- ordered SmMg1.5Cd0.5 (space group R-3m): PBEsol with Hubbard-I f levels theoretical gap in the Hubbard-I limit, where it is zero or a 4f level sets it 0.0 eV
- CmPt (space group Pnma): PBEsol with Hubbard-I f levels theoretical gap in the Hubbard-I limit, where it is zero or a 4f level sets it 0.0 eV